r2SCAN + T-matrix and Boltzmann transport run on 4H-silicon carbide (No. 186), carbon monovacancy (V_C), 4H polytype, hexagonal (h) C site, charge +2, no free-carrier scattering, averaged over directions (remark: this method missed its lab check on dopants that give free carriers; the defect's scattering is probably a little low; a lower structure may have been missed; this charge state may not be the stable one) finished: kL (300 K, defect conc. 1e17 cm⁻³) = 427 W/m·K, 300 K lattice thermal conductivity at a defect density of 1E18 cm-3 = 413 W/m·K, phonon thermal conductivity at 300 K and a defect density of 1 × 10¹⁹ cm⁻³ = 337 W/m·K, phononic thermal conductivity at 300 K with 1 × 10²⁰ defects per cubic centimeter = 185 W/m·K
PBEsol (partly with r2SCAN force constants) + T-matrix and Boltzmann transport run on aluminum nitride, nitrogen monovacancy (V_N), charge +1, no free-carrier scattering, averaged over directions (remark: the same calculation in r2SCAN missed its lab check on dopants that give free carriers; the defect's scattering is probably a little low; a lower structure may have been missed; this charge state may not be the stable one) finished: kL (300 K, defect conc. 1e17 cm⁻³) = 312 W/m·K, 300 K lattice thermal conductivity at a defect density of 1E18 cm-3 = 308 W/m·K, phonon thermal conductivity at 300 K and a defect density of 1 × 10¹⁹ cm⁻³ = 275 W/m·K, phononic thermal conductivity at 300 K with 1 × 10²⁰ defects per cubic centimeter = 167 W/m·K, lattice thermal conductivity (LTC) with 1 × 10^21 defects/cm^3 at T = 300 K = 64.9 W/m·K